Simulation summary

non-crystalline Ga-Zn oxide of metal composition Ga:Zn = 1:2, Zn atom (bonded to 3 O; to 4 O without the defect; 2.79 Å from the defect) at an O vacancy (charge +2; the missing O was bonded to 1 Ga and 3 Zn; nearest metals Zn at 2.3 Å, Zn at 2.8 Å, Zn at 3.3 Å, Zn at 3.3 Å and Zn at 3.6 Å) | LAK on r2SCAN geometries (remark: such values missed their lab check; a learned potential made the glass; includes a lasting rearrangement of the glass) | C_Q(⁶⁷Zn): 52.9 MHz
a-InGaZnO (In:Ga:Zn = 1:1:4), Zn atom (bonded to 4 O; 3.08 Å from the defect) at interstitial H (charge -1; as H on metal; nearest metals Zn at 1.6 Å, Zn at 1.7 Å, In at 2.9 Å, In at 2.9 Å and Zn at 3.0 Å) | HSE06 on r2SCAN geometries (remark: such values missed their lab check; a learned potential made the glass; usually not the lowest form at this charge) | C_Q(⁶⁷Zn): -11.0 MHz
amorphous In-Zn oxide (In:Zn = 1:5), Zn atom (bonded to 4 O; 3.98 Å from the defect) at an O vacancy holding two H (charge 0; as two H on metals; the missing O was bonded to 4 Zn; nearest metals Zn at 1.9 Å, Zn at 1.9 Å, Zn at 2.3 Å, Zn at 2.4 Å and Zn at 3.1 Å) | HSE06 on r2SCAN geometries (remark: such values missed their lab check; a learned potential made the glass) | C_Q(⁶⁷Zn): 22.1 MHz
amorphous In-Zn oxide (In:Zn = 5:1), Zn atom (bonded to 5 O; to 4 O without the defect; 2.60 Å from the defect) at an O vacancy (charge +2; the missing O was bonded to 2 In and 1 Zn; nearest metals Zn at 2.1 Å, In at 2.5 Å, In at 2.5 Å, Zn at 2.6 Å and In at 3.4 Å) | LAK on r2SCAN geometries (remark: such values missed their lab check; a learned potential made the glass) | C_Q(⁶⁷Zn): -16.3 MHz
a-InGaZnO$_4$ cooled at a rate of 3 × 10¹² K/s, Zn atom (bonded to 4 O; 2.27 Å from the defect) at an O vacancy (charge +2; the missing O was bonded to 2 In, 1 Ga and 1 Zn; nearest metals Zn at 2.3 Å, Ga at 2.3 Å, In at 2.4 Å, In at 2.4 Å and Zn at 3.7 Å) | HSE06 on r2SCAN geometries (remark: such values missed their lab check; a learned potential made the glass) | C_Q(⁶⁷Zn): -29.9 MHz
non-crystalline Ga-Zn oxide of metal composition Ga:Zn = 1:5, Zn atom (bonded to 4 O at 1.88 to 2.06 Å), quenched, defect-free, sample ID 5 | LAK on r2SCAN geometries (remark: such values missed their lab check; a learned potential made the glass) | C_Q(⁶⁷Zn): 22.8 MHz
a-InGaZnO (In:Ga:Zn = 1:3:6), Zn atom (neighbours O at 1.93, 2.11, 2.14 and 2.48 Å; H at 1.64 Å; nearest metal Ga at 2.82 Å; 1.64 Å from the defect) at an O vacancy holding two H (charge 0; as two H on metals; the missing O was bonded to 3 In and 1 Zn; nearest metals Zn at 2.3 Å, In at 2.3 Å, In at 2.4 Å, In at 2.5 Å and In at 3.0 Å) | r2SCAN meta-GGA (remark: such values missed their lab check; a learned potential made the glass) | C_Q(⁶⁷Zn): 39.9 MHz | η$_Q$: 0.73
amorphous In-Ga-Zn oxide (In:Ga:Zn = 5:1:6), Zn atom (bonded to 4 O; 3.86 Å from the defect) at an O vacancy (charge +2; the missing O was bonded to 2 In and 2 Zn; nearest metals Zn at 2.2 Å, In at 2.2 Å, Zn at 2.6 Å, In at 2.6 Å and Ga at 3.3 Å) | HSE06 on r2SCAN geometries (remark: such values missed their lab check; a learned potential made the glass) | C_Q(⁶⁷Zn): 15.6 MHz
a-InGaZnO (In:Ga:Zn = 2:1:3), Zn atom (with a share of the trapped electrons; neighbours O at 1.94, 1.97 and 2.35 Å; nearest metal Ga at 2.39 Å; 3.24 Å from the defect) at an O vacancy holding one H (charge -1; as H on metal; the missing O was bonded to 1 In and 3 Zn; nearest metals Zn at 2.0 Å, Zn at 2.2 Å, In at 2.2 Å, Zn at 2.4 Å and Zn at 3.2 Å) | r2SCAN meta-GGA (remark: such values missed their lab check; a learned potential made the glass; it may ionize in a larger cell; metals trap two of the electrons, and in HSE06 such forms are almost never as stable as charge +1) | C_Q(⁶⁷Zn): 28.0 MHz | η$_Q$: 0.59
amorphous In-Ga-Zn oxide (In:Ga:Zn = 3:1:1), Zn atom (bonded to 5 O; 3.92 Å from the defect) at an O vacancy with one H 2.1 Å away (charge -1; as H on metal; the missing O was bonded to 1 In and 3 Zn; the metals nearest to the vacant site are Zn at 1.6 Å, Zn at 1.9 Å, In at 2.0 Å, Zn at 2.7 Å and Zn at 3.3 Å) | LAK on r2SCAN geometries (remark: such values missed their lab check; a learned potential made the glass; it may ionize in a larger cell; metals trap two of the electrons, and in HSE06 such forms are almost never as stable as charge +1; the sign means little, as η is near 1) | C_Q(⁶⁷Zn): -7.0 MHz
non-crystalline Ga-Zn oxide of metal composition Ga:Zn = 2:1, Zn atom (bonded to 4 O; 3.22 Å from the defect) at interstitial H (charge -1; as a hydroxyl; nearest metals Ga at 2.5 Å, Ga at 2.5 Å, Ga at 2.6 Å, Ga at 3.0 Å and Ga at 3.1 Å) | HSE06 on r2SCAN geometries (remark: such values missed their lab check; a learned potential made the glass; metals trap two of the electrons; includes a lasting rearrangement of the glass) | C_Q(⁶⁷Zn): -28.4 MHz
non-crystalline In-Zn oxide of metal composition In:Zn = 1:3, Zn atom (bonded to 4 O at 1.93 to 2.07 Å), quenched, defect-free, sample ID 5 | LAK on r2SCAN geometries (remark: such values missed their lab check; a learned potential made the glass) | C_Q(⁶⁷Zn): 21.4 MHz
a-InGaZnO (In:Ga:Zn = 1:4:1), Zn atom (bonded to 4 O at 1.95 to 2.08 Å), quenched, defect-free, sample ID 3 | r2SCAN with semicore states (remark: such values missed their lab check; a learned potential made the glass; the sign means little, as η is near 1) | C_Q(⁶⁷Zn): 22.0 MHz
non-crystalline In-Zn oxide of metal composition In:Zn = 1:2, Zn atom (bonded to 4 O; 2.54 Å from the defect) at interstitial H (charge -1; as a hydroxyl; nearest metals Zn at 2.2 Å, Zn at 2.4 Å, Zn at 2.5 Å, Zn at 2.5 Å and Zn at 2.6 Å) | LAK on r2SCAN geometries (remark: such values missed their lab check; a learned potential made the glass; it may ionize in a larger cell; metals trap two of the electrons, and in HSE06 such forms are almost never as stable as charge +1; includes a lasting rearrangement of the glass) | C_Q(⁶⁷Zn): 19.8 MHz
non-crystalline In-Zn oxide of metal composition In:Zn = 2:1, Zn atom (bonded to 5 O; 3.98 Å from the defect) at an O vacancy (charge +2; the missing O was bonded to 4 In; nearest metals In at 2.3 Å, In at 2.4 Å, In at 2.5 Å, In at 2.8 Å and Zn at 3.4 Å) | r2SCAN meta-GGA (remark: such values missed their lab check; a learned potential made the glass) | C_Q(⁶⁷Zn): 18.6 MHz | η$_Q$: 0.83
non-crystalline Ga-Zn oxide of metal composition Ga:Zn = 5:1, Zn atom (bonded to 4 O; 3.36 Å from the defect) at interstitial H (charge +1; as a hydroxyl; nearest metals Ga at 2.4 Å, Ga at 2.4 Å, Ga at 2.8 Å, Ga at 3.0 Å and Ga at 3.1 Å) | LAK on r2SCAN geometries (remark: such values missed their lab check; a learned potential made the glass) | C_Q(⁶⁷Zn): -16.9 MHz